Calculated properties

Within r2SCAN shifted to the HSE06 gap, KNa2PuO5 [Immm] is found to have a direct absorption edge (α = 1 μm⁻¹) of 3.48 eV, a calculated absorption onset energy minus bandgap of 0.18 eV, a direct absorption edge (α = 10 μm⁻¹) of 3.62 eV, a direct contribution to the absorption coefficient at 589 nm of 0.00 per μm and a theoretical maximum power conversion efficiency of a 0.5 μm thick solar cell from direct absorption of 1.4 %.
Within r2SCAN, Mg14InBi [P-6m2] is found to have a maximum ρλ over the transport axes of 18.9 ×10⁻¹⁶ Ω m².
YbBi2S4 [Pnma] was studied in r2SCAN shifted to the HSE06 gap, where its calculated absorption onset energy minus bandgap equals 0.08 eV, its direct absorption edge (α = 10 μm⁻¹) equals 1.26 eV, its direct contribution to the absorption coefficient at 589 nm equals 18 per μm and its theoretical maximum power conversion efficiency of a 0.5 μm thick solar cell from direct absorption equals 30.6 %.
Within r2SCAN, VCoNiIr [Pmmm] is found to have a per-atom electron population of the occupied Ir(5d) states of 8.0 and a centroid of the occupied Ir 5d PDOS (EF = 0) of -3.99 eV.
Sr2Zn2O2SeS [P3m1] was studied in r2SCAN, where its ratio of bulk modulus to shear modulus equals 2.07, its longitudinal sound velocity equals 4.82 km/s, its transverse sound velocity equals 2.61 km/s, its Debye velocity equals 2.92 km/s, its Debye temperature equals 320 K and its amorphous limit of the lattice thermal conductivity equals 0.76 W/(m K).
TlZnAsO4 [P21] was studied in r2SCAN, where its per-atom electron population of the occupied As(4s) states equals 0.5, its occupied As 4s band centre relative to the VBM equals -8.75 eV, its per-atom electron population of the occupied As(4p) states equals 1.2, its occupied As 4p band centre relative to the VBM equals -4.95 eV, its per-atom electron population of the occupied O(2p) states equals 5.1 and its occupied O 2p band centre relative to the VBM equals -2.72 eV.
Within r2SCAN, Ta3MoCr8 [P3m1] is found to have a per-atom electron population of the occupied Ta(5d) states of 3.9, a centroid of the occupied Ta 5d PDOS (EF = 0) of -2.52 eV, a per-atom electron population of the occupied Mo(4d) states of 5.2, a centroid of the occupied Mo 4d PDOS (EF = 0) of -2.60 eV, a per-atom electron population of the occupied Cr(3d) states of 5.2 and a centroid of the occupied Cr 3d PDOS (EF = 0) of -2.17 eV.
Within r2SCAN+rVV10, Ba8CuAu3 [R-3m] is found to have a cell volume per atom of 47.6 Å³/atom.
Na2CuSb2 [C2/m] was studied in r2SCAN+rVV10, where its cell volume per atom equals 24.1 Å³/atom.
Within r2SCAN+SOC, C6H7IN2S [P-1] is found to have a valence-band spin splitting of 0.00 meV, a linear-in-k valence-band spin-splitting parameter of 0.00 eV Å, a spin splitting of the conduction band of 0.00 meV and a spin-splitting coefficient αCB of 0.00 eV Å.
Mg6AuAl2 [P-62m] was studied in r2SCAN, where its calculated electronic band gap Eg with SOC included equals 0.00 eV.
BaPd4In2Sn [R-3m] was studied in r2SCAN, where its plasma frequency equals 5.03 eV, its root-mean-square Fermi velocity equals 6.56 ×10⁵ m/s, its ρ0λ product equals 13.8 ×10⁻¹⁶ Ω m², its minimum plasma energy ħω_p equals 3.24 eV, its largest intraband plasma frequency equals 5.72 eV and its ρλ along the most favorable axis equals 10.7 ×10⁻¹⁶ Ω m².